Al3BaFe [Pm-3m] was studied in r²SCAN, where its EFG Vzz (Ba) equals 0.00 ×10²¹ V/m², its EFG Vzz (Fe) equals 0.00 ×10²¹ V/m², its EFG Vzz (Al) equals -5.49 ×10²¹ V/m², its Al-site field-gradient asymmetry parameter equals 0.00, its Al NQCC (absolute value) equals 19.5 MHz and its position of the highest-frequency peak in the aluminum NQR spectrum equals 5.84 MHz.
Within r²SCAN, BeCaN4Zr2 [Cmcm] is found to have an EFG Vzz (Ca) of 1.40 ×10²¹ V/m², a Ca-site field-gradient asymmetry parameter of 0.92, a Ca NQCC (absolute value) of 1.39 MHz, a position of the highest-frequency peak in the calcium NQR spectrum of 0.270 MHz, an EFG Vzz (Be) of -0.30 ×10²¹ V/m² and a Be-site field-gradient asymmetry parameter of 0.32.
Within r²SCAN, La5Li5N12Si4 [P-4b2] is found to have an EFG Vzz (Si) of -2.03 ×10²¹ V/m² and a Si-site field-gradient asymmetry parameter of 0.43.
Within r²SCAN, Pd2AsO6 [P42/mnm] is found to have an EFG Vzz (As) of -2.44 ×10²¹ V/m², an As-site field-gradient asymmetry parameter of 0.19, an As NQCC (absolute value) of 18.4 MHz and a position of the highest-frequency peak in the arsenic NQR spectrum of 9.25 MHz.
Al2Br8V [C2/c] was studied in r2SCAN+U+rVV10, where its EFG Vzz (Al) equals -1.43 ×10²¹ V/m², its Al-site field-gradient asymmetry parameter equals 0.38, its Al NQCC (absolute value) equals 5.06 MHz, its position of the highest-frequency peak in the aluminum NQR spectrum equals 1.48 MHz, its EFG Vzz (V) equals -0.56 ×10²¹ V/m² and its V-site field-gradient asymmetry parameter equals 0.08.
Within r²SCAN, Al2GaPt8 [Immm] is found to have an EFG Vzz (Ga) of 5.01 ×10²¹ V/m², a Ga-site field-gradient asymmetry parameter of 0.31, a Ga NQCC (absolute value) of 20.7 MHz, a position of the highest-frequency peak in the gallium NQR spectrum of 10.5 MHz, an EFG Vzz (Al) of -0.38 ×10²¹ V/m² and an Al-site field-gradient asymmetry parameter of 0.59.
Within r²SCAN, BGe3Mn5 [P6_3/mcm] is found to have an EFG Vzz (Ge) of -9.32 ×10²¹ V/m², a Ge-site field-gradient asymmetry parameter of 0.81, a Ge NQCC (absolute value) of 44.2 MHz, a position of the highest-frequency peak in the germanium NQR spectrum of 6.96 MHz, an EFG Vzz (B) of 0.40 ×10²¹ V/m² and a B-site field-gradient asymmetry parameter of 0.00.
Within r²SCAN, ILiNa4O6 [C2/m] is found to have an EFG Vzz (Li) of 0.37 ×10²¹ V/m², a Li-site field-gradient asymmetry parameter of 0.31, a Li NQCC (absolute value) of 0.358 MHz, a position of the highest-frequency peak in the lithium NQR spectrum of 0.182 MHz, an EFG Vzz (I) of -6.12 ×10²¹ V/m² and an I-site field-gradient asymmetry parameter of 0.01.